CsS3Cl (R3m) / AM05 / atomic volume 41 A^3/atom
RuAl2 (I4/mmm), -2% uniaxial strain along [110] / DFT (r2SCAN) / average Poisson strain 0.478 %